Calculations on ordered K2Te0.5Se0.5 (P4/mmm, #123) with DFT-PBEsol yield a G_VRH of 7.70 GPa, a Hill-averaged Young's modulus of 19.85 GPa, an elastic stiffness c11 of 25.52 GPa, an elastic stiffness c12 of 11.14 GPa and an elastic stiffness c13 of 9.98 GPa.
Calculations on CoCu3 (Pmmm, #47) with SevenNet-0 (machine-learned potential) yield a G_VRH of 40.17 GPa, a Hill-averaged Young's modulus of 110.8 GPa, a polycrystalline Poisson's ratio ν (Hill average) of 0.379, an aggregate compressional wave velocity VP of 4.821 km s⁻¹, a vt (polycrystal) of 2.127 km s⁻¹ and an elastic Debye temperature θD of 315.1 K.
Calculations on AcK2S4Sb (P2/m, #10) with DFT-PBEsol yield a G_VRH of 22.57 GPa, a Hill-averaged Young's modulus of 56.97 GPa, a polycrystalline Poisson's ratio ν (Hill average) of 0.262, an aggregate compressional wave velocity VP of 4.114 km s⁻¹ and a vt (polycrystal) of 2.336 km s⁻¹.
Calculations on CuAgAl2Te4 (I-4) with DFT-r2SCAN yield a G_VRH of 21.98 GPa, a Hill-averaged Young's modulus of 57.77 GPa, a maximum phonon frequency at Γ (simulation cell) of 320.6 cm^-1, a mixing energy relative to AgAlTe2 and CuAlTe2 in the I-42d structure of 6.939 meV atom⁻¹, a polycrystalline Poisson's ratio ν (Hill average) of 0.314 and an aggregate compressional wave velocity VP of 3.922 km s⁻¹.
Calculations on ordered Zn0.25Hg0.75S (R3m, #160) with DFT (LDA) yield a G_VRH of 18.51 GPa, a Hill-averaged Young's modulus of 50.92 GPa, an elastic stiffness c11 of 93.33 GPa, an elastic stiffness c12 of 51.95 GPa, an elastic stiffness c13 of 52.58 GPa and an elastic stiffness c33 of 116.3 GPa.
Calculations on CdMg5Se3Te3 (Pmm2, #25) with PET-OMat-S (machine-learned potential) yield a G_VRH of 31.86 GPa, a Hill-averaged Young's modulus of 79.30 GPa, a maximum phonon frequency at Γ (simulation cell) of 260.1 cm^-1, a polycrystalline Poisson's ratio ν (Hill average) of 0.245, an aggregate compressional wave velocity VP of 4.398 km s⁻¹ and a vt (polycrystal) of 2.557 km s⁻¹.
Calculations on O6Pd2RaSr (P3m1, #156) with PET-MAD-S 1.6 (machine-learned potential) yield a G_VRH of 31.50 GPa, a Hill-averaged Young's modulus of 82.79 GPa, a maximum phonon frequency at Γ (simulation cell) of 605.0 cm^-1 and a polycrystalline Poisson's ratio ν (Hill average) of 0.314.
With PET-OMAD-S (machine-learned potential), we obtain for Y3AlC (Pm-3m) a G_VRH of 67.20 GPa, a Hill-averaged Young's modulus of 157.2 GPa, an elastic stiffness c11 of 180.7 GPa, an elastic stiffness c12 of 28.63 GPa, an elastic stiffness c44 of 61.88 GPa and a polycrystalline Poisson's ratio ν (Hill average) of 0.170.
With SevenNet-0 (machine-learned potential), we obtain for AlF5KRb (Pmmm, #47) a G_VRH of 14.57 GPa, a Hill-averaged Young's modulus of 36.86 GPa, a polycrystalline Poisson's ratio ν (Hill average) of 0.265, an aggregate compressional wave velocity VP of 4.003 km s⁻¹, a vt (polycrystal) of 2.263 km s⁻¹ and an elastic Debye temperature θD of 286.0 K.
With PET-MAD-S 1.6 (machine-learned potential), we obtain for CdGaInSe2Te2 (C2, #5) a G_VRH of 16.05 GPa, a Hill-averaged Young's modulus of 40.82 GPa, a polycrystalline Poisson's ratio ν (Hill average) of 0.272, an aggregate compressional wave velocity VP of 3.087 km s⁻¹, a vt (polycrystal) of 1.728 km s⁻¹ and an elastic Debye temperature θD of 181.6 K.
With SevenNet-l3i5 (machine-learned potential), we obtain for Y3Mg2Al (P4/mmm) a G_VRH of 16.83 GPa, a Hill-averaged Young's modulus of 45.24 GPa, an elastic stiffness c11 of 59.53 GPa, an elastic stiffness c12 of 46.02 GPa, an elastic stiffness c13 of 43.05 GPa and an elastic stiffness c33 of 54.11 GPa.
Calculations on Ag2CuTe4V (P-42m, #111) with PET-MAD-S 1.6 (machine-learned potential) yield a G_VRH of 10.10 GPa, a Hill-averaged Young's modulus of 26.01 GPa, an elastic stiffness c11 of 38.19 GPa, an elastic stiffness c12 of 10.36 GPa, an elastic stiffness c13 of 11.60 GPa and an elastic stiffness c33 of 40.20 GPa.
With DFT (LDA), we obtain for Cd3Hg2S4Te (Imm2, #44) a G_VRH of 15.46 GPa, a Hill-averaged Young's modulus of 42.70 GPa, a polycrystalline Poisson's ratio ν (Hill average) of 0.381, an aggregate compressional wave velocity VP of 3.576 km s⁻¹, a vt (polycrystal) of 1.567 km s⁻¹ and an elastic Debye temperature θD of 177.3 K.
Calculations on Al4S2Se3 (C2/m, #12) with MACE-MPA-0 (machine-learned potential) yield a G_VRH of 34.61 GPa, a Hill-averaged Young's modulus of 84.33 GPa, a polycrystalline Poisson's ratio ν (Hill average) of 0.218, an aggregate compressional wave velocity VP of 5.031 km s⁻¹, a vt (polycrystal) of 3.019 km s⁻¹ and an elastic Debye temperature θD of 367.1 K.
With vdW-DF2, we obtain for AgF4H2K (I422, #97) a G_VRH of 11.63 GPa, a Hill-averaged Young's modulus of 32.08 GPa, an elastic stiffness c11 of 57.37 GPa, an elastic stiffness c12 of 46.60 GPa and an elastic stiffness c13 of 30.39 GPa.
Calculations on TiMo2Ru3 (P4/mmm) with PET-OMAD-S (machine-learned potential) yield a G_VRH of 98.73 GPa, a Hill-averaged Young's modulus of 263.1 GPa, an elastic stiffness c11 of 440.0 GPa, an elastic stiffness c12 of 122.4 GPa, an elastic stiffness c13 of 218.4 GPa and an elastic stiffness c33 of 358.8 GPa.
Calculations on Fe4Pd5 (I4/mmm, #139) with MACE-MPA-0 (machine-learned potential) (remark: doubtful: the cell is unstable against strain in DFT) yield a G_VRH of 65.35 GPa, a Hill-averaged Young's modulus of 172.9 GPa, an elastic stiffness c11 of 270.4 GPa, an elastic stiffness c12 of 87.18 GPa, an elastic stiffness c13 of 136.7 GPa and an elastic stiffness c33 of 201.8 GPa.
With MACE-MPA-0 (machine-learned potential), we obtain for Na2ScSe4Y (P2/m, #10) a G_VRH of 25.05 GPa, a Hill-averaged Young's modulus of 61.99 GPa, a polycrystalline Poisson's ratio ν (Hill average) of 0.238, an aggregate compressional wave velocity VP of 4.196 km s⁻¹, a vt (polycrystal) of 2.462 km s⁻¹ and an elastic Debye temperature θD of 278.3 K.
Calculations on Mg5SSe2Te3Zn (Pm, #6) with MACE-MPA-0 (machine-learned potential) yield a G_VRH of 16.41 GPa, a Hill-averaged Young's modulus of 43.54 GPa, a maximum phonon frequency at Γ (simulation cell) of 299.1 cm^-1, a mixing energy relative to Zn6SSe2Te3 and Mg6SSe2Te3 in the Pm structure of 18.72 meV atom⁻¹, a polycrystalline Poisson's ratio ν (Hill average) of 0.326 and an aggregate compressional wave velocity VP of 4.207 km s⁻¹.
Calculations on GeTiV (Pmmn, #59) with PET-OMAD-S (machine-learned potential) (remark: doubtful: it relaxed to a cell whose proportions differ from the given one's by over 8%) yield a G_VRH of 58.57 GPa, a Hill-averaged Young's modulus of 155.5 GPa, a polycrystalline Poisson's ratio ν (Hill average) of 0.327, an aggregate compressional wave velocity VP of 5.930 km s⁻¹, a vt (polycrystal) of 3.006 km s⁻¹ and an elastic Debye temperature θD of 410.1 K.
Calculations on rhombohedral perovskite AlBiO3 with DFT-PBEsol yield a G_VRH of 81.88 GPa, a Hill-averaged Young's modulus of 205.9 GPa, an elastic stiffness c11 of 308.5 GPa, an elastic stiffness c12 of 121.9 GPa and an elastic stiffness c13 of 52.44 GPa.
Calculations on AgRhCu3 (P2/m) with PET-OMat-S (machine-learned potential) yield a G_VRH of 49.08 GPa, a Hill-averaged Young's modulus of 132.1 GPa, a maximum phonon frequency at Γ (simulation cell) of 244.8 cm^-1, a mixing energy relative to Rh2Cu3 and Ag2Cu3 in the R-3m structure of 83.14 meV atom⁻¹, a polycrystalline Poisson's ratio ν (Hill average) of 0.345 and an aggregate compressional wave velocity VP of 4.609 km s⁻¹.
With PET-MAD-S 1.6 (machine-learned potential), we obtain for pentacopper silicide (P-62m, #189) a G_VRH of 62.89 GPa, a Hill-averaged Young's modulus of 165.1 GPa, an elastic stiffness c11 of 230.2 GPa, an elastic stiffness c12 of 119.9 GPa, an elastic stiffness c13 of 87.51 GPa and an elastic stiffness c33 of 272.4 GPa.
Calculations on CCr4N3Ti4 (I4mm, #107) with MACE-MPA-0 (machine-learned potential) yield a G_VRH of 143.7 GPa, a Hill-averaged Young's modulus of 356.6 GPa, a maximum phonon frequency at Γ (simulation cell) of 567.2 cm^-1, a mixing energy relative to TiCrN and TiCrC in the P4/nmm structure of 9.454 meV atom⁻¹, a polycrystalline Poisson's ratio ν (Hill average) of 0.241 and an aggregate compressional wave velocity VP of 8.413 km s⁻¹.
Calculations on MgCdZn2O4 (Pmm2) with PET-OMAD-S+D3(BJ) (machine-learned potential) yield a G_VRH of 31.34 GPa, a Hill-averaged Young's modulus of 87.02 GPa, a polycrystalline Poisson's ratio ν (Hill average) of 0.388, an aggregate compressional wave velocity VP of 5.590 km s⁻¹, a vt (polycrystal) of 2.388 km s⁻¹ and an elastic Debye temperature θD of 346.1 K.
With MACE-MPA-0 (machine-learned potential), we obtain for Cd3SeTe3Zn (Cm, #8) a G_VRH of 14.13 GPa, a Hill-averaged Young's modulus of 37.67 GPa, a polycrystalline Poisson's ratio ν (Hill average) of 0.333, an aggregate compressional wave velocity VP of 3.233 km s⁻¹, a vt (polycrystal) of 1.617 km s⁻¹ and an elastic Debye temperature θD of 168.0 K.
With DFT-PBEsol, we obtain for MgPbSn2Te4 (P2/m, #10) a G_VRH of 25.50 GPa, a Hill-averaged Young's modulus of 64.76 GPa, a polycrystalline Poisson's ratio ν (Hill average) of 0.270, an aggregate compressional wave velocity VP of 3.486 km s⁻¹, a vt (polycrystal) of 1.958 km s⁻¹ and an elastic Debye temperature θD of 207.5 K.
With GFN1-xTB (tight binding), we obtain for In5NP3As (Imm2) a G_VRH of 20.96 GPa, a Hill-averaged Young's modulus of 56.73 GPa, a polycrystalline Poisson's ratio ν (Hill average) of 0.353, an empirically predicted hardness HV of 3.165 GPa, an aggregate compressional wave velocity VP of 4.267 km s⁻¹ and a vt (polycrystal) of 2.032 km s⁻¹.
With PET-OMAD-S (machine-learned potential), we obtain for hcp iridium (P6_3/mmc, #194) a G_VRH of 178.5 GPa, a Hill-averaged Young's modulus of 459.8 GPa, an energy relative to fcc of 76.10 meV atom⁻¹, a polycrystalline Poisson's ratio ν (Hill average) of 0.288, an aggregate compressional wave velocity VP of 5.134 km s⁻¹ and a vt (polycrystal) of 2.802 km s⁻¹. Measurements on Ir (Fm-3m) find a shear modulus of 220.6 GPa, a Young's modulus of 524 GPa (bulk value) and a Poisson's ratio of 0.26. Measurements on Ir (fcc, Fm-3m) find a longitudinal speed of sound of 5380 m/s, or 5.38 km/s (293 K) and a transverse speed of sound of 3050 m/s, or 3.05 km/s.
Calculations on CaMg3 (Fm-3m, #225) with PET-OMAD-S (machine-learned potential) yield a G_VRH of 15.52 GPa, a Hill-averaged Young's modulus of 39.75 GPa, an elastic stiffness c11 of 37.67 GPa, an elastic stiffness c12 of 26.41 GPa, an elastic stiffness c44 of 29.72 GPa and a polycrystalline Poisson's ratio ν (Hill average) of 0.280.
With PET-OMAD-S (machine-learned potential), we obtain for Al7Ir (Cmmm, #65) a G_VRH of 38.27 GPa, a Hill-averaged Young's modulus of 103.2 GPa, a polycrystalline Poisson's ratio ν (Hill average) of 0.348, an aggregate compressional wave velocity VP of 5.581 km s⁻¹, a vt (polycrystal) of 2.694 km s⁻¹ and an elastic Debye temperature θD of 365.5 K.
Calculations on Ge2NbSn (Pmc2_1, #26) with PET-OMat-S (machine-learned potential) yield a G_VRH of 35.82 GPa, a Hill-averaged Young's modulus of 95.30 GPa, a polycrystalline Poisson's ratio ν (Hill average) of 0.330, an aggregate compressional wave velocity VP of 4.370 km s⁻¹, a vt (polycrystal) of 2.201 km s⁻¹ and an elastic Debye temperature θD of 270.5 K.